Simulation summary

Calculations on Al4BN5 (R3m) with TM yield a hole mass (harmonic mean over directions) of 0.738 m_e.